With CCSD(T)//ωB97X-D3(BJ), we obtain for the gas-phase EI fragmentation HfF(NH₃) + e⁻ → [Hf(NH₃)]⁺ + F + 2e⁻ (remark: not checked against measurements; spin-contaminated) a reaction threshold energy from thermochemistry at 0 K of 12.52 eV.

With ωB97M-V//ωB97X-D3(BJ), we obtain for the gas-phase dissociative ionization e⁻ + Cl2 → Cl⁺ + Cl + 2 e⁻ (parent molecule: chlorine) a reaction threshold energy from thermochemistry at 0 K of 15.48 eV.

Calculations on the gas-phase dissociative electron attachment e⁻ + ScCl3(C2H4) → ScCl2(C2H4)⁻ + Cl with B2GP-PLYP-D3(BJ)//ωB97X-D3(BJ) (remark: not checked against measurements) yield a reaction threshold energy from thermochemistry at 0 K of 2.66 eV.

Calculations on the gas-phase dissociative ionization e⁻ + SiMe2(NC4H8) → SiMe(NC4H8) + CH3⁺ + 2 e⁻ (ligand: pyrrolidino) with r2SCAN-D4//ωB97X-D3(BJ) (remark: not checked against measurements) yield a reaction threshold energy from thermochemistry at 0 K of 12.25 eV.